DFT results

formula & symmetry & functional & permittivity at 633 nm (ε1) & permittivity at 633 nm (ε2) \\
\hline
Mo$_2$Pt & C2/m & r²SCAN & -2.3 & 39 \\
La2Mg4IrPt & Amm2 & r²SCAN & -0.75 & 20 \\
Sr$_2$PtCu & Amm2 & r²SCAN & -1.1 & 13 \\
FeIr$_2$Al$_4$ & R$\bar{3}$m & r²SCAN & -7.3 & 17 \\
CaVRh2 & P4/mmm & r²SCAN & 7.5 & 29 \\
MgNiGe$_2$ & P4/nmm & r²SCAN & 6.7 & 18 \\
Dy2Ru3Ge5 & Ibam & r²SCAN & 10 & 16 \\
LaYRuCu & F-43m & r²SCAN & -1.1 & 20 \\
Ca2PdP2 & C2/m & r²SCAN & 9.3 & 8.7 \\
Pb & Fm$\bar{3}$m & r²SCAN & -12 & 29 \\
Ba5SrMg6 & Immm & r²SCAN & -1.9 & 13 \\
ScIn5 & Cmmm & r²SCAN & -23 & 28 \\